Simulation summary

| Crystal | Symmetry | Case | Functional | Integrated spin density summed over all B sites [electrons] | Integrated spin density summed over all Be sites [electrons] | Integrated spin density summed over all N sites [electrons] | Integrated spin density summed over all Si sites [electrons] |
|---|---|---|---|---|---|---|---|
| h-BN | P63/mmc | Be on B's site next to Si on B's site, at the measured lattice, charge +1, spin 1/2, about C1 symmetry | r²SCAN on HSE06 geometries | -0.07 | 0.00 | 1.08 | 0.00 |